Computed values

Sc<sub>5</sub>Ir<sub>4</sub>Pd [P4/mmm, #123] by DFT (r2SCAN) → plasma frequency 4.22 eV, rms Fermi velocity 6.57 ×10⁵ m/s, resistivity times mean free path 19.5 ×10⁻¹⁶ Ω m², lowest plasma frequency 3.02 eV, highest plasma frequency 5.94 eV, resistivity times mean free path along best axis 10.6 ×10⁻¹⁶ Ω m²
TaIr<sub>3</sub>Al<sub>2</sub> [P4/mmm, #123] by DFT (r2SCAN) → formation energy -0.96 eV/atom
LaCo<sub>2</sub>GaN [Cmcm, #63] by DFT (r2SCAN) → electrons per atom (filled shells, La 5d) 2.0, band centre from the Fermi level (filled shells, La 5d) -2.96 eV, electrons per atom (filled shells, La 4f) 0.2, band centre from the Fermi level (filled shells, La 4f) -2.28 eV, electrons per atom (filled shells, Co 3d) 7.7, band centre from the Fermi level (filled shells, Co 3d) -2.29 eV
Al<sub>8</sub>Ta<sub>6</sub>O<sub>27</sub>F [P1, #1] by r²SCAN shifted to the HSE06 gap → refractive index at 589 nm (at 28° from c) 1.78, refractive index at 589 nm (at 20° from a) 1.83, refractive index at 589 nm (at 47° from b) 1.87